DFT results

crystal & space group & system & method & result \\
\hline
monoclinic BaPt2InSn & P21/m & (010) facet, 9.3 Å thick layer & WC & workfunction 3.26 eV \\
orthorhombic Al2SSe2 & Imm2 & neutral selenium vacancy (V_Se), 45-atom simulation cell, with respect to the elemental phases & DFT-r2SCAN & formation enthalpy 3.99 eV \\